DFT results

polar orthorhombic (Pca21) ZrO2, (111) film at +2% biaxial strain, uniform polarization reversal with oxygen crossing the cation planes, through Pbcm
functional: r2SCAN meta-GGA
remark: the same calculation in r2SCAN+rVV10 missed its lab check; real films switch at far lower fields
intrinsic coercive field from the path's steepest slope (forward): 15.1 MV/cm
intrinsic coercive field from the path's steepest slope (backward): 15.2 MV/cm